First-principles data

compound; space group; system; theory; remark; classical capture barrier from the configuration-coordinate curves (hole capture at charge -1) [eV]
diamond cubic Si; Fd-3m; Au at a substitutional site paired with the Mn interstitial, total magnetic moment 4 μB for q = 0 and 5 μB for q = -1; hybrid DFT (HSE06); "from an extrapolated curve; such barriers missed their lab check, and real ones can be far lower"; 1.39